DFT results

strontium copper oxide SrCu₂O₃ (space group Cmmm, no. 65) by DFT (HSE06) -> HSE06 starting-point band gap for G0W0 2.95 eV
wolframite nickel tungstate by DFT (HSE06) -> HSE06 starting-point band gap for G0W0 3.98 eV
SnVO4 (space group Cmmm) by DFT (HSE06) -> HSE06 starting-point band gap for G0W0 2.82 eV
yttrium vanadium oxide Y₂V₂O₇ (space group Fd3̄m, no. 227) by DFT (HSE06) -> HSE06 starting-point band gap for G0W0 2.04 eV
platinum vanadium oxide PtVO₄ (space group Cmmm, no. 65), start: HSE06 by DFT (HSE06) -> HSE06 starting-point band gap for G0W0 1.30 eV
MnSb₂F₁₂ (space group P1̄, no. 2), start: HSE06 by DFT (HSE06) -> HSE06 starting-point band gap for G0W0 4.30 eV
double perovskite barium nickel tungstate by DFT (HSE06) -> HSE06 starting-point band gap for G0W0 4.54 eV
Cr2SiO4 (space group Fddd) by DFT (HSE06) -> HSE06 starting-point band gap for G0W0 3.95 eV
lead vanadium oxide PbVO₃ (space group P4mm, no. 99) by DFT (HSE06) -> HSE06 starting-point band gap for G0W0 3.23 eV
CuVP₂S₆ (space group P1, no. 1) by DFT (HSE06) -> HSE06 starting-point band gap for G0W0 1.99 eV
Ti8O13 (space group R-3) by DFT (HSE06) -> HSE06 starting-point band gap for G0W0 1.84 eV
calcium molybdenum oxide CaMo₂O₄ (space group Fd3̄m, no. 227) by DFT (HSE06) -> HSE06 starting-point band gap for G0W0 2.92 eV
nickel manganese oxide Ni₂Mn₃O₈ (space group C2/m, no. 12), start: HSE06 by DFT (HSE06) -> HSE06 starting-point band gap for G0W0 2.90 eV
copper nickel oxide CuNi₉O₁₀ (space group P1̄, no. 2) by DFT (HSE06) -> HSE06 starting-point band gap for G0W0 2.85 eV
magnesium vanadium oxide Mg₆VO₈ (space group Fm3̄m, no. 225) by DFT (HSE06) -> HSE06 starting-point band gap for G0W0 2.77 eV
magnesium molybdenum oxide MgMo₂O₄ (space group Fd3̄m, no. 227) by DFT (HSE06) -> HSE06 starting-point band gap for G0W0 2.72 eV